Computed values

1. Cd3Mn3B4O12 in No. 146: r2SCAN magnetic moment per atom 0.2 μB/atom
2. chromium tantalum niobium carbide (CrTaNbC3) in No. 38, spin-polarized, FM: PBE magnetic moment per atom 0.4 μB/atom
3. VW2NbS8 in Pmm2, -1.6% biaxial strain in the (010) plane: PBE+D3(BJ) magnetic moment per atom 0.1 μB/atom
4. ordered FeS0.25Te0.75 in No. 107, at p = 12 GPa: LDA magnetic moment per atom 0.9 μB/atom
5. intermetallic Pd2Ni3 in No. 166: SCAN magnetic moment per atom 0.6 μB/atom
6. W2CrReO12 in Imm2: PBEsol magnetic moment per atom 0.0 μB/atom
7. delafossite silver nickelate in No. 166: WC magnetic moment per atom 0.2 μB/atom
8. Na4CuVO5 in Cmcm: PBE+U magnetic moment per atom 0.2 μB/atom